First-principles data

r2SCAN predicts that monoclinic lutetium lithium fluoride (LiLuF4) (space group P21/c) has a mean atomic volume of 11.3 Å³/atom. r2SCAN+rVV10 gives tetragonal Ag2 Cu1 Sb1 Te4 (space group I-42m) a rigidity modulus of 12 GPa and a modulus of elasticity in tension of 33 GPa.